Within r2SCAN, interstitial F in W2C (space group P-31m) (most stable site, F next to 8 C and 6 W) is found to have a d_min(F-C) of 2.40 Å, a d_min(F-W) of 2.43 Å and a d(F–nearest ideal W site) of 2.11 Å.
A gold interstitial defect in zinc-blende BAs (growth conditions chosen to minimise the dopant's formation energy, Au chemical potential -0.12 eV referenced to the element) was studied in r2SCAN with HSE06 band edges (remark: a lower state may be missing; not converged with the cell's size; not checked against measurements), where its defect formation energy at the valence band maximum (q = -1) equals 9.46 eV.
tetragonal MgF₂ (space group P4₂/mnm, No. 136) (rutile-type lattice, shear plane (010), shear direction [001], with relaxation of all other stresses) was studied in PBEsol, where its Cauchy shear stress τ under 21% shear deformation equals 9.63 GPa, its Cauchy shear stress τ under 24.5% shear deformation equals 10.7 GPa, its Cauchy shear stress τ under 28% shear deformation equals 11.6 GPa, its Cauchy shear stress τ under 31.5% shear deformation equals 12.3 GPa, its Cauchy shear stress τ under 35% shear deformation equals 12.6 GPa and its Cauchy shear stress τ under 36.8% shear deformation equals 12.7 GPa.
A carbon interstitial defect in ferroelectric TaLiO₃ (space group R3c, No. 161) was studied in HSE06 (remark: a lower state may be missing; a charge may not be stable; this method missed its lab check on levels), where its spectral width of the emission at room temperature (h⁺ capture, initial q = -1) equals 0.81 eV.
Within HSE06 on r2SCAN geometries, an O atom (bonded to 3 Ga; 2.80 Å from the defect) at interstitial H (charge -1; as a hydroxyl; nearest metals Ga at 2.3 Å, Ga at 2.5 Å, Ga at 2.5 Å, Ga at 2.6 Å and Ga at 2.7 Å) in amorphous In-Ga-Zn oxide (In:Ga:Zn = 1:4:1) (remark: such values missed their lab check; a learned potential made the glass; it may ionize in a larger cell; metals trap two of the electrons, and in HSE06 such forms are almost never as stable as charge +1) is found to have a ¹⁷O QCC (C_Q) of 5.47 MHz.
gaseous Ir(C5Me5) (name: (pentamethylcyclopentadienyl)iridium) was studied in G0W0@ωB97X-D3(BJ)//ωB97X-D3(BJ) (remark: not checked against measurements; a ground state's spin is unsure), where its electron binding energy of occupied level 7, numbered downward from the highest with degenerate levels taken together equals 8.1 eV, its electron binding energy of occupied level 8, numbered downward from the highest with degenerate levels taken together equals 9.0 eV, its electron binding energy of occupied level 9, numbered downward from the highest with degenerate levels taken together equals 9.6 eV, its electron binding energy of occupied level 10, numbered downward from the highest with degenerate levels taken together equals 9.8 eV, its electron binding energy of occupied level 11, numbered downward from the highest with degenerate levels taken together equals 11.8 eV and its electron binding energy of occupied level 12, numbered downward from the highest with degenerate levels taken together equals 11.8 eV.
Within r2SCAN ΔSCF on HSE06 geometries, a Si atom (bonded to 4 C at 1.79 to 1.96 Å; 1.8 Å from the defect's centre; 1.4 Å into the 4H-SiC from the interface at the C face (000-1) of 4H-SiC) at a C dangling bond (backed by three Si) (charge -1; 0.9 Å into the 4H-SiC from the interface at the C face (000-1) of 4H-SiC) in a stack of 4H-SiC substrate with its polar faces covered by nitrided SiO₂ (remark: atoms' shifts narrowly missed their lab check; one small model of the interface; the frozen core made Si's shifts 12% too large in test molecules) is found to have a ΔE_B(Si 2p) relative to the mean E_B inside the 4H-SiC without the defect of -0.69 eV.
An In atom (bonded to 5 O; to 4 O without the defect; 3.77 Å from the defect) at an O vacancy holding one H (charge -1; as H on metal; the missing O was bonded to 3 In and 1 Zn; nearest metals In at 1.8 Å, In at 2.3 Å, Zn at 2.7 Å, In at 3.7 Å and In at 3.8 Å) in amorphous In-Zn oxide (In:Zn = 2:1) was studied in LAK on r2SCAN geometries (remark: such values missed their lab check, which had only other elements; a learned potential made the glass; it may ionize in a larger cell; metals trap two of the electrons, and in HSE06 such forms are almost never as stable as charge +1), where its ¹¹⁵In NQCC (C_Q) equals -300 MHz.
Within r2SCAN, an O atom (bonded to 3 Ga; 2.87 Å from the defect) at two interstitial H from a split H2 (charge 0; as one H on metal and a hydroxyl; the metals nearest to either H are Ga at 1.6 Å, Ga at 2.4 Å, Ga at 2.5 Å, Zn at 2.8 Å and Ga at 3.0 Å) in amorphous Ga-Zn mixed oxide with a molar Ga-to-Zn ratio of 5:1 (remark: not checked against measurements; a learned potential made the glass; with the core hole its sign may differ) is found to have an initial-state oxygen 1s core-electron binding energy minus its mean value in the film without defects of 0.71 eV and an initial-state oxygen 1s core-electron binding energy minus that of the same atom without the defect of -0.01 eV.
the reaction Ru(C6H6)(chd)* → Ru(cyclo[CH2CHCHCHCHCH])(C6H6)* + H* on Al-terminated RuAl(100) precovered with 16.1 H per nm² (1.61 nm² cell, chd: 1,3-cyclohexadiene) was studied in rev-vdW-DF2 (remark: this method missed its lab check on clean surfaces' barriers; any barrier to entering the layer is left out; DFT didn't follow the whole path), where its apparent activation barrier, referenced to the gas-phase reactant equals 0.21 eV.
Within r2SCAN with HSE06 band edges, C on N's site in GaAl7N8 (space group Cm) (an ordered alloy, on the 2a site with 3 Al + 1 Ga neighbours at a mean 1.91 Å) (remark: this method missed its lab check) is found to have a lower end of the stable charge-state range of -1 e.
Within r2SCAN, diffusion of the pair of substitutional Mo and a vacancy on Al sites in bulk CsCl-type IrAl (remark: not checked against measurements; not relaxed in its magnetic state) is found to have a migration energy (E_m) of 3.76 eV.
Within r2SCAN, the polar Pca2₁ phase of ZrO₂ with 3.12 cat.% Al and Cl on 1.56% of anion sites (fully relaxed, one Zr₃₁AlO₆₃Cl SQS, uniform switching through the tetragonal P4_2/nmc structure) (remark: the same calculation in r2SCAN+rVV10 missed its lab check; real films switch at far lower fields) is found to have an E_c,int from the path's maximum slope, forward direction of 9.6 MV/cm and an ideal coercive field from the steepest point of the switching energy profile, backward of 3.6 MV/cm.
Within DD-PBE0 on HSE06 geometries, a substitutional titanium impurity at the aluminum site next to a substitutional carbon impurity at the nitrogen site in wurtzite AlN (charge -1, spin 1/2, about Cs symmetry, nucleus: Ti with 1 C at 1.93 Å and 3 N at 2.02 to 2.10 Å, part of the defect and with the most spin) is found to have a ∫(ρ↑ − ρ↓) dV over the atom's Voronoi cell of 0.852 electrons.
Within r2SCAN+rVV10, a free-standing ZrO₂ slab (parent phase: polar orthorhombic Pca21, orientation: (011), cation layers: 8) (P along c, adsorption of 1 NH₂⁻ on the P+ surface and 1 H⁺ on the P− surface per 38 Å²) (remark: not checked against measurements; the bare film is only metastable) is found to have a total-energy change per pair of compensating surface charges, relative to the bare film, with NH₃ consumed (negative if favored) of -2.152 eV.
Within LAK on r2SCAN geometries, an O atom (bonded to 1 Ga and 2 Zn at 1.82 to 1.96 Å) in amorphous Ga-Zn oxide (Ga:Zn = 1:1) (defect-free, quenched sample 3) (remark: such values missed their lab check; a learned potential made the glass) is found to have a ¹⁷O QCC (C_Q) of 4.55 MHz.
An O atom (bonded to 3 In and 1 Ga at 1.95 to 2.43 Å) in amorphous In-Ga mixed oxide with a molar In-to-Ga ratio of 2:1 (defect-free, melt-quenched sample 5) was studied in r2SCAN with semicore states (remark: such values missed their lab check; a learned potential made the glass; the sign means little, as η is near 1), where its ¹⁷O QCC (C_Q) equals -2.12 MHz.
Within r2SCAN-D4//ωB97X-D3(BJ), gaseous PtCl4 (name: platinum tetrachloride) (remark: not checked against measurements; this method's vertical and adiabatic electronic energies are in an impossible order, so at least one is poor) is found to have a vertical ionisation energy (VIE) of 10.18 eV.
Within DD-PBE0 on r2SCAN geometries, an interstitial Au impurity in hydrogenated silicon nitride dielectric (amorphous SiN:H, [H] = 20 at.%) (energetically preferred site of each cell, arithmetic mean over cells) (remark: not checked against measurements; the glass is a bond-switching model; the guest binds to a flaw of the glass in some cells) is found to have a charge-state transition level (3+/+) referenced to the VBM of 1.13 eV and a charge-state transition level (+/-) referenced to the VBM of 3.26 eV.
A tellurium monovacancy next to a substitutional aluminum impurity at the zinc site in sphalerite ZnTe (charge +1, Cs symmetry, local vibrational mode: the highest of 4) was studied in r2SCAN (remark: the structure may be metastable in r2SCAN), where its mode frequency (harmonic) equals 280 cm⁻¹ and its harmonic mode frequency ω (64-site supercell, Brillouin zone sampled at one point) equals 278 cm⁻¹.
A substitutional vanadium impurity at the yttrium site in YAG (Al₅Y₃O₁₂) (space group Ia3̄d, No. 230) was studied in r2SCAN with HSE06 band edges (remark: this method missed its lab check on levels), where its ZPL position for electron capture by a center of charge +1 equals 4.06 eV, its E_rel (e⁻ capture at q = +1) equals 0.98 eV, its average vibrational quantum for electron capture by a centre of charge +1 equals 75 meV, its Huang–Rhys factor S (lower bound, electron capture, q = +1) equals 13.1, its classical NMP barrier (e⁻ capture, initial charge state +1) equals 2.44 eV and its emission FWHM at room temperature for electron capture in charge state +1 equals 0.67 eV.
Within ωB97M-V/C-PCM//B3LYP-D4, the aqueous reaction HF + Si(OH)3(SiH2F) → SiH3F + SiF(OH)3 (undissociated molecules at 1 mol/L in pure water, no explicit solvent) (remark: checked against only a few measurements) is found to have a free-energy change ΔG from reactants to products at 25 °C of -172.9 kJ/mol.
zinc blende GaN with Fe on 4.17% of the cation sites (stress-free, one quasi-random Ga46Fe2N48 cell) was studied in HSE06 on r2SCAN+rVV10 geometries (remark: not checked against measurements), where its energy relative to the wurtzite-type (B4) structure equals 19.0 meV per formula unit.
Vacancy-mediated migration of gold in tetragonal Ti₂CN (space group I4₁/amd, No. 141) (ordered compound, not a random alloy, X_Ti–V_Ti pair (X = migrating atom)) was studied in r2SCAN (remark: not checked against measurements; the host rearranges differently round the pair and the lone vacancy), where its impurity–vacancy binding energy (positive if attractive) equals 0.50 eV.
Within r2SCAN+rVV10, a shorted capacitor of wurtzite AlN (0001) between Cr(111) electrodes (8 cation planes thick, bcc Cr strained to fit the film, abrupt single-domain model) (remark: not checked against measurements) is found to have a second in-plane principal strain ε_2 of the electrode lattice-matched to the film (tension positive) of 2.8 % and a maximum principal strain of the electrode matched to the film (tensile positive) of 2.8 %.
An ordered monolayer of the thiol C10H5F17S (R-SH → RS* + H*, R = 1H,1H,2H,2H-perfluorodecyl, H* on a surface anion) on uncoated hexagonal La₂O₃ (0001) (2-molecule cell, 3.74 molecules/nm²) was studied in rev-vdW-DF2 (remark: this kind of calculation missed its lab check; such changes were mostly too negative; includes a rearrangement of the surface), where its vacuum level shift ΔE_vac on coating, excluding band bending equals 1.31 eV.
Within LAK ΔSCF on r2SCAN geometries, the nearest metal to an H on metal at interstitial H (charge -1) in amorphous form of InGaZnO₄ (remark: not checked against measurements; a learned potential made the glass; without the cell's charged background, about 0.2 eV higher per unit of positive charge; some sites include a lasting rearrangement of the glass; most sites probably have a lower form) is found to have a Zn 2p BE shift vs. the defect-free film's Zn mean (lowest of 31 Zn sites) of -0.54 eV, a Zn 2p core-level shift (CLS) from the mean Zn 2p BE of the defect-free film, maximum across the 31 sites that are Zn of 0.50 eV and a Zn 2p core-level binding energy shift relative to the Zn average in the defect-free film, averaged over the 19 sites bonded to 3 O and 1 H of 0.00 eV.
CH4 adsorbed on GaN(10-10), with one NH2 on each top Ga and one H on each top N (coverage 1.01 per nm², intact) was studied in HSE06-D3//r2SCAN+rVV10 (remark: not checked against measurements), where its adsorbate binding energy E_b (more negative = stronger binding) equals -0.18 eV.
Within r2SCAN+rVV10, AlEt3 adsorbed on aminated monoclinic HfO2(001), with 3.8 bridging NH2 and 3.8 bridging OH per nm² (undissociated, 0.95 molecules/nm²) (remark: not checked against measurements; counts from the monomer, though the vapour can be largely dimers; the surface is metastable, as it has a lower form) is found to have an adsorbate binding energy E_b (more negative = stronger binding) of -1.82 eV.
Within HSE06-D3(BJ)//r2SCAN+rVV10, the reaction N-Si(SiCl3)(NH2)2* + NH3 → N-Si(NH2)3* + SiHCl3 (co-reactant's ligand exchange; following N-H* + Si2Cl6 → N-Si(SiCl3)Cl2* + HCl and then N-Si(SiCl3)Cl2* + NH3 → N-Si(SiCl3)Cl(NH2)* + HCl and then N-Si(SiCl3)Cl(NH2)* + NH3 → N-Si(SiCl3)(NH2)2* + HCl; the grafted Si is bonded to one NH of the surface; SiCl3 = trichlorosilyl) on β-Si3N4(0001) with 6.0 NH2 and 6.0 NH per nm² (1.50 nm² cell) (remark: not checked against measurements) is found to have an energy change on reactant adsorption (adsorbed minus separated) of -0.42 eV, an overall reaction energy ΔE (isolated reactants → isolated products) of -0.15 eV, a ΔE (separated reactants → adsorbed products, before desorption) of -0.87 eV and a volatile by-product desorption energy of 0.72 eV.
one adsorbed Sb atom on an Al(111) substrate (unreacted with the surface) was studied in RPBE (remark: the same calculation in r2SCAN+rVV10 missed its lab check), where its E_bind vs. free atom (> 0 if bound) equals 2.84 eV.
Within BEEF-vdW on rev-vdW-DF2 geometries, an ordered monolayer of C6H6O (R-OH → RO* + ½ H2, R = phenyl) on pristine Ru(0001) (2-molecule cell, 3.97 molecules/nm²) (remark: this kind of calculation missed its lab check; such changes were mostly too negative; a ring has leant over, and binds through its carbons) is found to have a work-function modification Δϕ due to the coating of -0.81 eV.